wurtzite-phase Al0.75Y0.25N (0001) layer between two grounded Ta-terminated TaC (111) contacts, abrupt-interface single-domain slab with 8 cation planes, minority cations forming ordered zigzag chains, film lattice imposed in plane on NaCl-structure TaC, polarization directed toward higher plane numbers / r2SCAN+rVV10 (remark: not checked against measurements; the electrode is strained by up to 6.2%) / average atoms-in-molecules (AIM) charge per cation in cation layer 7: 2.28 e / average atoms-in-molecules (AIM) charge per cation in cation layer 8: 1.70 e
a shorted capacitor of wurtzite Al0.67Sc0.33N (0001) between Ti-ended TiN(111) electrodes, 8 cation planes thick, ordered alloy with zigzag chains of the rarer cation, rock-salt TiN strained to fit the film, abrupt single-domain model, with Al in place of all the outermost cations at its top interface, polarized away from the top interface, planes counted from the interface that the polarization points away from / r2SCAN+rVV10 (remark: not checked against measurements; the electrode is strained by up to 5.6%) / average atoms-in-molecules (AIM) charge per cation in cation layer 7: 2.22 e / average atoms-in-molecules (AIM) charge per cation in cation layer 8: 1.74 e
wurtzite-phase Al0.86Sc0.14N (0001) layer between two grounded N-terminated TaN (111) contacts, abrupt-interface single-domain slab with 8 cation planes, minority cations forming ordered zigzag chains, film lattice imposed in plane on NaCl-structure TaN, polarization directed toward higher plane numbers / r2SCAN+rVV10 (remark: not checked against measurements; an electrode reconstructed) / average atoms-in-molecules (AIM) charge per cation in cation layer 7: 2.32 e / average atoms-in-molecules (AIM) charge per cation in cation layer 8: 2.32 e
KNbO3(001) thin-film capacitor (polar tetragonal P4mm phase) with Co-terminated CoAl(001) electrodes at zero bias (short circuit), 16 cation planes thick, NbO2 bottom and KO top terminations, CoAl electrodes in the CsCl structure coherently strained to the film, atomically sharp monodomain model, upward polarization (toward the top interface), layer index counted from the interface P points away from / r2SCAN+rVV10 (remark: not checked against measurements) / average atoms-in-molecules (AIM) charge per cation in cation layer 7: 2.86 e / average atoms-in-molecules (AIM) charge per cation in cation layer 8: 0.83 e / average atoms-in-molecules (AIM) charge per cation in cation layer 9: 2.86 e / average atoms-in-molecules (AIM) charge per cation in cation layer 10: 0.83 e / average atoms-in-molecules (AIM) charge per cation in cation layer 11: 2.86 e / average atoms-in-molecules (AIM) charge per cation in cation layer 12: 0.83 e
polar Pca2_1 Hf0.5Zr0.5O2(001) slab between two RuAl(110) electrodes held at the same potential, 10 cation planes thick, ordered alloy, CsCl-type RuAl strained to fit the film, abrupt single-domain model, polarization counted from cubic fluorite, planes counted from the interface that the polarization points away from / r2SCAN+rVV10 (remark: not checked against measurements) / average atoms-in-molecules (AIM) charge per cation in cation layer 7: 2.67 e / average atoms-in-molecules (AIM) charge per cation in cation layer 8: 2.67 e / average atoms-in-molecules (AIM) charge per cation in cation layer 9: 2.66 e / average atoms-in-molecules (AIM) charge per cation in cation layer 10: 2.34 e
a shorted capacitor of polar (Pca21) Hf0.5Zr0.5O2 (001) between O-ended IrO2(100) electrodes, 8 cation planes thick, ordered alloy, rutile IrO2 strained to fit the film, abrupt single-domain model, polarization counted from cubic fluorite, with 1/2 O added and 1/2 H added for each outermost cation at its top interface, polarized toward the top interface, planes counted from the interface that the polarization points away from / r2SCAN+rVV10 (remark: not checked against measurements) / average atoms-in-molecules (AIM) charge per cation in cation layer 7: 2.67 e / average atoms-in-molecules (AIM) charge per cation in cation layer 8: 2.64 e
MFM capacitor of wurtzite-structure Al0.67Sc0.33N (0001) on Mo(110) and under W(110), with the electrodes shorted, 8 cation planes thick, ordered alloy with zigzag chains of the rarer cation, bcc Mo and bcc W strained to fit the film, abrupt single-domain model, polarized toward the top interface, planes counted from the interface that the polarization points away from / r2SCAN+rVV10 (remark: not checked against measurements) / average atoms-in-molecules (AIM) charge per cation in cation layer 7: 2.22 e / average atoms-in-molecules (AIM) charge per cation in cation layer 8: 2.08 e
MFM capacitor of wurtzite-structure Al0.67Sc0.33N (0001) on Pt(111) and under Pd(111), with the electrodes shorted, 8 cation planes thick, ordered alloy with zigzag chains of the rarer cation, fcc Pt and fcc Pd strained to fit the film, abrupt single-domain model, polarized away from the top interface, planes counted from the interface that the polarization points away from / r2SCAN+rVV10 (remark: not checked against measurements) / average atoms-in-molecules (AIM) charge per cation in cation layer 7: 2.23 e / average atoms-in-molecules (AIM) charge per cation in cation layer 8: 2.19 e
a shorted capacitor of wurtzite Al0.67Sc0.33N (0001) between Al(111) electrodes, 8 cation planes thick, ordered alloy with zigzag chains of the rarer cation, fcc Al strained to fit the film, abrupt single-domain model, polarized from bottom to top, with one N vacancy in the layer of cation plane 6 from the bottom, one per 55 Å², neutral cell, planes counted from the interface that the polarization points away from / r2SCAN+rVV10 (remark: not checked against measurements; an electrode reconstructed) / average atoms-in-molecules (AIM) charge per cation in cation layer 7: 2.22 e / average atoms-in-molecules (AIM) charge per cation in cation layer 8: 2.01 e